Simulation summary

NbMnRuIr (space group #216), neutral iridium-on-manganese antisite (IrMn), 32-atom cell, from the pure elements; HSE06 hybrid DFT (remark: doubtful: it includes the strain energy of another functional's geometry); formation energy E<sub>f</sub> 2.22 eV
Sr<sub>3</sub>Cu<sub>2</sub>Fe<sub>2</sub>As<sub>4</sub> (space group #164), neutral copper vacancy (VCu), 33-atom cell, from the pure elements; HSE06 hybrid DFT (remark: doubtful: it includes the strain energy of another functional's geometry); formation energy E<sub>f</sub> 0.64 eV
MgCu6Si2 (space group P4/mmm), neutral Mg interstitial, 36-atom cell, from the pure elements; HSE06 hybrid DFT (remark: doubtful: it includes the strain energy of another functional's geometry); formation energy E<sub>f</sub> 0.76 eV
CrSnO2 (space group R-3m), neutral O vacancy, 28-atom cell, from the pure elements; DFT (PBEsol); formation energy E<sub>f</sub> 4.07 eV
Pb<sub>3</sub>CdSn<sub>3</sub>Te<sub>7</sub> (space group #1), neutral tellurium-on-tin antisite (TeSn) (site 3 of 3), 28-atom cell, from the pure elements; HSE06 hybrid DFT (remark: doubtful: it includes the strain energy of another functional's geometry); formation energy E<sub>f</sub> 1.27 eV
Sn<sub>2</sub>Si<sub>2</sub>CGe<sub>3</sub> (space group #35), neutral silicon vacancy (VSi) (next to 1 C), 32-atom cell, from the pure elements; DFT-LDA; formation energy E<sub>f</sub> 2.91 eV
Cd<sub>2</sub>Zn<sub>4</sub>S<sub>3</sub>Te<sub>3</sub> (space group #156), neutral sulfur vacancy (VS) (next to 1 Cd and 3 Zn), 48-atom cell, from the pure elements; vdW-DF3-opt2 (remark: doubtful: it includes the strain energy of another functional's geometry); formation energy E<sub>f</sub> 2.75 eV
Ga7BAs4Sb4 (space group P1), neutral As-on-Sb antisite (site 2 of 4), 32-atom cell, from the pure elements; HSE06 hybrid DFT (remark: doubtful: it includes the strain energy of another functional's geometry); formation energy E<sub>f</sub> -0.37 eV
Ba2CaPd3Bi4 (space group P-4m2), neutral Pd-on-Bi antisite (site 2 of 3), 30-atom cell, from the pure elements; HSE06 hybrid DFT (remark: doubtful: it includes the strain energy of another functional's geometry); formation energy E<sub>f</sub> 0.76 eV
InAuAs<sub>2</sub> (space group #12), neutral indium-on-arsenic antisite (InAs), 36-atom cell, from the pure elements; DFT (PBEsol); formation energy E<sub>f</sub> 0.50 eV
ordered CdSe<sub>0.875</sub>Te<sub>0.125</sub> (space group #6), neutral selenium self-interstitial (Se<sub>i</sub>), 32-atom cell, from the pure elements; PET-MAD-S 1.6 (machine-learned potential); formation energy E<sub>f</sub> 1.35 eV
Ta6WMo (space group I4/mmm), neutral W-on-Mo antisite, 32-atom cell, from the pure elements; HSE06 hybrid DFT (remark: doubtful: it includes the strain energy of another functional's geometry); formation energy E<sub>f</sub> 0.25 eV